wurtzite-type Al₀.₇₅Sc₀.₂₅N with lanthanum substituted on 2.08% of the cation sites, zero stress, single Al₃₅Sc₁₂LaN₄₈ SQS, lowest-energy unconstrained switching path found, 48 f.u. reversed
functional: r²SCAN+rVV10
volume per cation site (TS): 23.21 Å³
axial ratio c/a at the transition state: 1.569
calculated energy gap (at the transition state): 3.15 eV

a-Al₂O₃ with a surface OH coverage of 7.2 per nm², tetrakis(dimethylamido)molybdenum adsorbed on a full inhibitor layer of aniline (bound by aniline + OH* → C6H6N* + H2O; 4.5 per nm²), supercell area of 1.11 nm²
functional: transition-state theory on r²SCAN+rVV10
remark: not checked against measurements; one patch of a glass that a learned potential made; the slab has a lower form; with estimated vibrations
log10[k_des,mol (s⁻¹)] at 150 °C: 12.0